Simulation summary

[DFT-PBEsol] In6SeS3 (space group Pm): formation energy per atom = -0.4 eV atom⁻¹
[MACE-MPA-0 (machine-learned potential)] Mg4ZnHgO6 (space group C2/m): θ_D from elastic constants = 486.6 K
[DFT-r2SCAN] Cs2CaMgBi2 (space group P-4m2): lattice constant a = 5.264 angstrom, unit-cell parameter c = 9.097 angstrom, volumetric mass density = 4.929 g/cc, mean nearest-neighbor separation = 3.436 angstrom
[DD-r2SCANH] SiO2 (space group C222_1), at 4 GPa: computed bandgap = 10.4 eV; vs measured: SiO2 (phase not stated) at ambient pressure: band gap 9.0 eV (indirect)